DFT results

crystal; functional; work of separation [J/m2]; shortest film–substrate distance [angstrom]; interface dipole barrier [eV]
Fd-3m ZnAl2O4(110) on F-43m LiZnN(110); r²SCAN+rVV10; 1.74; 1.80; 0.64
rhombohedral LiNbO3(11-20) grown on rhombohedral LaCuO2(11-20); r²SCAN+rVV10; 1.07; 2.01; 1.79